DFT-r2SCAN gives Sn on Zr's site in monoclinic ZrO2 (space group P21/c) (charge -2, atom: Sn with 7 O at 2.14 to 2.60 Å, part of the defect) a Bader charge of Sn (ground state) of 1.56 e.
DFT-r2SCAN predicts that Sn_Si in tetragonal tungsten silicide (WSi₂) (space group I4/mmm) has a Bader charge of Sn of 0.25 e, a magnetic moment of Sn of 0.0 μB, a relaxation volume of 9.4 Å³, a shortest Sn-W distance of 2.66 Å and a shortest Sn-Si distance of 2.67 Å.
DFT-r2SCAN gives Sn on Ga's site at the I2 stacking fault on (0001) in GaN (space group P63mc) (charge +1) a Bader charge of Sn (on the site nearest the fault plane) of 2.03 e, a distance from Sn to its nearest atom (on the site nearest the fault plane) of 2.045 Å, a Bader charge of Sn (far from the fault) of 2.05 e and a distance from Sn to its nearest atom (far from the fault) of 2.043 Å.
DFT-r2SCAN predicts that a vacancy of O next to a vacancy of Sn in rutile SnO2 (space group P42/mnm) (charge -2, atom: Sn with 5 O at 1.93 to 2.10 Å, 2.3 Å from the defect) has a Bader charge of Sn (ground state) of 2.45 e and a change in the Bader charge of Sn (from the perfect crystal) of -0.13 e.
DFT-r2SCAN predicts that Oᵢ-Sn_Hf in monoclinic hafnium(IV) oxide (space group P2₁/c) (charge +2, atom: Sn with 7 O at 2.04 to 2.44 Å, part of the defect) has a Bader charge of Sn (ground state) of 2.55 e.
DFT-r2SCAN predicts that an added Sn atom in a-Al₂O₃ (charge state +3, averaged over the lowest-energy site in each cell) (remark: a learned potential made the glass) has a Bader charge of Sn of 1.94 e and a net spin moment of 1 μB.
r2SCAN on r2SCAN+rVV10 geometries gives a Sn atom (bonded to 4 N, and to 2 Ir of the surface) of intact adsorbed Sn(NMe2)4 on pristine Ir(111) (adsorbate coverage of 0.98 per nm²) (remark: partly dissociated, with a bond stretched by over 18%; at best metastable, as a reacted form is lower) a Bader charge of Sn (ground state) of 1.77 e, a Bader charge of Sn (with the core hole, counting its charge) of 1.84 e and an adsorbate's gain of Bader electrons with the core hole (which overstates the charge transfer) of 0.90.
DFT-r2SCAN gives an extra Sn atom in amorphous sp²-bonded BN (charge +1, mean over cells) (remark: the glass is a bond-switching model; charge or spin leaves the guest in some cells) a Bader charge of Sn (at the start of migration) of 1.03 e, a net spin moment (at the start of migration) of 1 μB, a distance from Sn to its nearest atom (at the start of migration) of 2.13 Å and a strain energy of the glass (at the start of migration) of -1.33 eV.
r2SCAN on r2SCAN+rVV10 geometries gives a Sn atom (bonded to 4 N, and to Ni of the surface) of intact adsorbed Sn(NMe2)4 on bare NiAl(110) surface (adsorbate coverage of 1.08 per nm²) (remark: partly dissociated, with a bond stretched by over 18%) a Bader charge of Sn (ground state) of 1.51 e, a Bader charge of Sn (with the core hole, counting its charge) of 1.55 e and an adsorbate's gain of Bader electrons with the core hole (which overstates the charge transfer) of 0.83.
DFT-r2SCAN gives tin diffusion by exchange with a vacancy in orthorhombic nickel monosilicide (NiSi) (space group Pnma) (Si-site species + V_Si pair, cell setting with b < a < c) a Bader charge of Sn (at the transition state) of 0.60 e, a magnetic moment of Sn (at the transition state) of 0.0 μB, a relaxation volume (at the transition state) of 8.6 Å³, a shortest Sn-Ni distance (at the transition state) of 2.41 Å and a shortest Sn-Si distance (at the transition state) of 2.71 Å.
DFT-r2SCAN gives an added Sn atom in a-Si₃N₄ (charge state +2, averaged over the lowest-energy site in each cell) (remark: a learned potential made the glass; the guest binds to a flaw of the glass in some cells) a Bader charge of Sn of 1.27 e and a net spin moment of 0 μB.
DFT-r2SCAN gives Sn on Ta's site in amorphous TaC (mean over sites) (remark: a learned potential made the glass) a Bader charge of Sn of 0.68 e, a Bader volume of Sn of 17.4 Å³, a magnetic moment of Sn of 0.0 μB and a distance from Sn to its nearest atom of 2.35 Å.
r2SCAN+rVV10 gives one Sn atom on a free-standing octahedral (1T) HfSe₂ monolayer missing one Se atom from its upper face (adsorption minimum, atom coming from beneath the sheet) a Bader charge of Sn of 0.69 e, a shortest Sn-Se distance of 2.71 Å and a shortest Sn-Hf distance of 3.05 Å.
r2SCAN+rVV10 gives Sn adatom on freestanding h-BN (monolayer) with a Stone-Wales bond-rotation defect (adsorption minimum, atom coming from beneath the sheet) (remark: the atom heals the defect) a Bader charge of Sn of 0.03 e, a Hirshfeld moment of Sn of 1.67 μB, a net spin moment of 2 μB and a shortest Sn-N distance of 2.64 Å.